Simulation summary

| Formula | Space group | Method | Result |
|---|---|---|---|
| Sr3Mn2N4 | Pnna | r²SCAN | K_0 88 GPa |
| LiTlNpCl6 | P-31c | r2SCAN+rVV10 shifted to the HSE06 gap | optical absorption edge at 1 μm⁻¹ (direct transitions only) 3.13 eV; computed onset energy in excess of the band gap E_g 0.16 eV; optical absorption edge at 10 μm⁻¹ (direct transitions only) 4.53 eV; absorption coefficient at 589 nm from direct transitions 0.00 per μm; photovoltaic efficiency limit of a 0.5 μm film from direct optical transitions 2.5 % |
| Gd6Co2Ga | Immm | r²SCAN | C44 24.3 GPa; C55 21.1 GPa; C66 32.8 GPa |
| RhAu2Zn2 | Cmmm | r²SCAN | bulk resistivity times mean free path along the axis where the product is largest 15.2 ×10⁻¹⁶ Ω m² |
| Ba3In2P4 | Pnnm | r2SCAN+rVV10 | mean Ba Bader volume 28.4 Å3; mean In Bader volume 22.3 Å3; mean P Bader volume 35.5 Å3 |
| Sc6BiAs3P2 | C2/m | r²SCAN | enthalpy of formation -1.5 eV per atom |
| LaC8 | P6/mmm | r²SCAN | K_0 183 GPa |
| CsMgCrCl6 | P312 | r2SCAN+U+rVV10 shifted to the HSE06 gap | optical absorption edge at 1 μm⁻¹ (direct transitions only) 4.21 eV; computed onset energy in excess of the band gap E_g 0.03 eV; optical absorption edge at 10 μm⁻¹ (direct transitions only) 4.34 eV; absorption coefficient at 589 nm from direct transitions 0.00 per μm; photovoltaic efficiency limit of a 0.5 μm film from direct optical transitions 0.0 % |
| C10H10N6O | C2/c | r2SCAN+rVV10 | E_above_hull 241 meV/atom; cohesive energy (E_coh) 4.94 eV per atom; ρ_calc 1.54 g/cm^3 |
| Cs4Sb2S5 | Cm | r2SCAN+rVV10 shifted to the HSE06 gap | optical absorption edge at 1 μm⁻¹ (direct transitions only) 3.18 eV; computed onset energy in excess of the band gap E_g 0.08 eV; optical absorption edge at 10 μm⁻¹ (direct transitions only) 3.62 eV; absorption coefficient at 589 nm from direct transitions 0.00 per μm; photovoltaic efficiency limit of a 0.5 μm film from direct optical transitions 2.8 % |
| lithium zinc vanadate | Imma | r²SCAN | d_NN(V–O) 1.70 Å; d_NN(Li–O) 2.05 Å; d_NN(Zn–O) 2.08 Å |
| Ba6Ga2O | P2_1/c | r²SCAN | saturation magnetic polarisation J_s 0.037 T; Fermi-level spin polarization -2 % |
| Ba3ScAl2O8 | C2/m | r²SCAN | CBM effective mass 2.80 m₀ |
| Co4NiIn5 | P4/mmm | r²SCAN | C11 170 GPa; C12 84.4 GPa; C13 87.0 GPa; C33 172 GPa; C44 80.5 GPa; C66 78.6 GPa |
| TaFe5 | F-43m | r²SCAN | bare intraband plasma frequency ħω_p 3.94 eV; lowest-energy plasmon 9.53 eV; plasmonic quality factor −ε_1/ε_2 at 633 nm 0.02; fraction of incident sunlight absorbed by an opaque specimen 40 %; daylight transmittance of a 10 nm film 17 %; mean imaginary part of the interband dielectric function from 800 to 2500 nm 42 |
| HfZr2Pd2 | P4/mbm | r²SCAN | Drude plasma energy ħΩ_p 2.50 eV; rms electron group velocity at E_F 2.26 ×10⁵ m/s; ρλ 19.2 ×10⁻¹⁶ Ω m²; lowest Drude plasma frequency 2.27 eV; maximum plasma energy ħω_p 2.90 eV; ρ × λ (best axis) 14.5 ×10⁻¹⁶ Ω m² |
| Ce2YRu2 | C2/c | r²SCAN | interband part of Im ε(ω) at a photon energy of 0.5 eV 71; interband part of Im ε(ω) at a photon energy of 0.75 eV 42; interband part of Im ε(ω) at a photon energy of 1 eV 32; interband part of Im ε(ω) at a photon energy of 1.25 eV 27; interband part of Im ε(ω) at a photon energy of 1.5 eV 26; interband part of Im ε(ω) at a photon energy of 2 eV 23 |
| Hf3NiIr2Al3 | P-62m | r²SCAN | avg. Bader charge (Hf) 1.66 e; avg. Bader charge (Ni) -3.01 e; avg. Bader charge (Ir) -3.01 e; avg. Bader charge (Al) 1.35 e |
| PbBOF3 | P21/c | r2SCAN+rVV10 | computed band gap 5.3 eV |
| Na2In2GeSe6 | Cc | r2SCAN+rVV10 shifted to the HSE06 gap | long-wavelength index of refraction 2.34; high-frequency dielectric constant 5.48; real refractive index (589 nm) 2.51; optical birefringence (λ → ∞) 0.071; Δn at 589 nm 0.100; optical absorption edge at 1 μm⁻¹ (direct transitions only) 2.71 eV |
| Li6VAt8 | Fm-3m | r2SCAN+rVV10 | E_above_hull 5 meV/atom; ρ_calc 6.41 g/cm^3; ΔE_f with SOC -0.906 eV per atom |
| SmIrSi3 | I4mm | r²SCAN | K_0 137 GPa |
| YAg3Sc2Te6 | C2/m | r2SCAN+rVV10 | C11 96.8 GPa; C12 37.8 GPa; C13 43.2 GPa; C22 94.4 GPa; C23 42.3 GPa; C33 78.2 GPa |
| YAu8Zn4 | I4/mmm | r²SCAN | N_4d(E_F) of Y in states/(eV·Y atom) 0.77; N_5d(E_F) of Au in states/(eV·Au atom) 0.069; N_3d(E_F) of Zn in states/(eV·Zn atom) 0.007 |
| Na2SiS3 | P2_1/c | r²SCAN | avg. Bader charge (Na) 0.87 e; avg. Bader charge (Si) 2.69 e; avg. Bader charge (S) -1.48 e |
| Pt6Cu2Al | P4_2/mnm | r²SCAN | mean Pt Bader volume 17.2 Å3; mean Cu Bader volume 10.0 Å3; mean Al Bader volume 4.5 Å3 |
| CaRuO4 | Pbcn | HSE06 | largest sphere-integrated Ru moment magnitude 0.90 Bohr magnetons; largest sphere-integrated O moment magnitude 0.24 Bohr magnetons |
| Pt8Te | I4/mmm | r²SCAN | real part of the relative permittivity at 633 nm -18; imaginary part of the dielectric constant at a wavelength of 633 nm 30 |
| La2AgZn3Ga4 | P-4m2 | r²SCAN | absorption cross section per particle volume (C_abs/V) for a small sphere immersed in water, 400 to 700 nm 15 μm²/μm³; absorption cross section per particle volume (C_abs/V) for a small sphere immersed in water, 700 to 1350 nm 5.6 μm²/μm³ |
| VFe3Rh4 | Pmma | r²SCAN | vanadium 3d occupation number per atom 3.7; occupied V 3d band centre relative to E_F -2.42 eV; iron 3d occupation number per atom 6.4; occupied Fe 3d band centre relative to E_F -3.87 eV; rhodium 4d occupation number per atom 8.4; occupied Rh 4d band centre relative to E_F -3.30 eV |
| Mg14CoAlO16 | Pmmm | r2SCAN+U | splitting between the top valence band and the next same-spin band 0.16 eV |
| TlMnAlF6 | P312 | r2SCAN+U | Mn magnetic moment 4.28 Bohr magnetons |